{"formula": "ScZr4In5 intermetallic", "sg": "P4/mmm", "xc": "r2SCAN", "density of states within about 0.2 eV of the Fermi level [states/eV per atom]": 0.690}
{"formula": "Y2Ni4CuAs3", "sg": "P-4m2", "case": "neutral Ni vacancy (site 1 of 3), 30-atom cell", "xc": "PBEsol", "density of states within about 0.4 eV of the Fermi level [states/eV per atom]": 0.549}
{"formula": "CaAuGa intermetallic", "sg": "C2/m", "case": "(1 0 0) slab, slab thickness = 7.7 Å", "xc": "HSEsol", "computed band gap [eV]": 0.00}
{"formula": "W2Mo intermetallic", "case": "(101) slab, parent-cubic {310} orientation, with a thickness of about 12 Å", "xc": "HSE06", "work function [eV]": 4.07}
{"formula": "ScInN2 (scandium indium nitride)", "sg": "R3m", "xc": "HSE06", "computed widest gap near the Fermi level [eV]": 1.858, "computed gap between filled and empty levels [eV]": 1.858}
{"formula": "Ir5Rh intermetallic", "sg": "Amm2", "case": "Ag_{Rh} center, substituted fraction x = 1/6", "xc": "PBEsol", "substitution energy [eV]": 1.37}
{"formula": "LiLa2FeO6 (lithium lanthanum iron oxide)", "sg": "R-3", "xc": "AM05", "remark": "not the ground state", "computed widest gap near the Fermi level [eV]": 0.615, "computed gap between filled and empty levels [eV]": 0.615}
{"formula": "RbK3Au2P2 (rubidium potassium gold phosphide)", "sg": "Pm", "case": "Va_{P}× center (site 1 of 2), 32-atom host supercell", "xc": "DD-r²SCANH", "computed widest gap near the Fermi level [eV]": 0.948, "net spin moment of the cell [μB]": 1, "largest spin moment on one atom [μB]": 0.026}
{"formula": "MnTeMoO6", "case": "neutral Mn vacancy in a sheet, 36-atom cell", "xc": "r2SCAN", "remark": "doubtful", "electron affinity [eV]": 6.03}
{"formula": "TaPt2", "sg": "I4/mmm", "case": "(001) surface, 4.2 Å film", "xc": "HSE06", "remark": "doubtful", "work function [eV]": 5.40}
{"formula": "Sc3GaO (scandium gallium oxide)", "sg": "Pm-3m", "case": "F_{O} center, substituted fraction x = 1/7", "xc": "PBEsol", "density of states within about 0.4 eV of the Fermi level [states/eV per atom]": 0.683}
{"formula": "NiCu8 intermetallic", "sg": "I4/mmm", "case": "Li_{Cu} center (next to 10 Cu and 2 Ni), substituted fraction x = 1/24", "xc": "MACE-MPA-0 (machine-learned potential)", "substitution energy [eV]": -0.16}
{"formula": "HfTa2Nb2C5 (hafnium tantalum niobium carbide)", "sg": "R-3m", "case": "Zr_{Ta} center, substituted fraction x = 1/8", "xc": "r2SCAN", "lattice constant a [Å]": 3.194, "lattice constant c [Å]": 39.05, "mean distance from the doped site to its 6 nearest neighbours [Å]": 2.289, "change in volume per atom [%]": 0.739}
{"formula": "Fe5Pt intermetallic", "sg": "R-3m", "case": "(11-20) slab, slab thickness = 3.9 Å", "xc": "r2SCAN", "remark": "not the ground state; doubtful", "spin polarisation near the Fermi level [%]": -74.03}
{"formula": "AsGa2N", "sg": "Pm", "case": "O_{N} center (site 3 of 3), substituted fraction x = 1/6", "xc": "SCAN+rVV10", "density of states within about 0.4 eV of the Fermi level [states/eV per atom]": 0.136}
{"formula": "GeN4SiZn2", "sg": "I-42m", "case": "P_{N} center, substituted fraction x = 1/16", "xc": "HSE06", "computed widest gap near the Fermi level [eV]": 1.768, "computed gap between filled and empty levels [eV]": 1.768}
{"formula": "Br5ClCs2Ir", "sg": "I4mm", "xc": "r2SCAN", "density of states within about 0.4 eV of the Fermi level [states/eV per atom]": 0.575, "spin polarisation near the Fermi level [%]": -53.85, "largest spin moment on one atom [μB]": 0.608}
{"formula": "TiNbSi (titanium niobium silicide)", "sg": "P-62m", "xc": "PBEsol", "volume [Å³ per atom]": 15.5}
{"formula": "Sc2Pt5Zn intermetallic", "sg": "Pbam", "xc": "HSE06", "remark": "doubtful: it includes the strain energy of another functional's geometry", "formation energy [eV per atom]": -1.24}
{"formula": "CNiO5", "sg": "P1", "case": "O_{i}× center, 35-atom host supercell", "xc": "r²SCAN+rVV10", "largest shift of a host atom [Å]": 1.153}
{"formula": "VRh", "sg": "Cmmm", "case": "(100) surface, 14.4 Å film", "xc": "r2SCAN", "density of states within about 0.2 eV of the Fermi level [states/eV per atom]": 1.064}
{"formula": "As3Se4", "sg": "R-3m", "case": "sheet, 1 layer", "xc": "r²SCAN+D3(BJ)", "cleavage energy [J/m²]": 0.35}
{"formula": "Pd8Au2Te (palladium gold telluride)", "sg": "C2/m", "case": "(1 0 0) slab, slab thickness = 6.9 Å", "xc": "r²SCAN+SOC", "computed band gap [eV]": 0.00}
{"formula": "CdI2-type zirconium ditelluride", "case": "Na_{Zr} center, substituted fraction x = 1/9", "xc": "r²SCAN+D3(BJ)", "substitution energy [eV]": 2.94}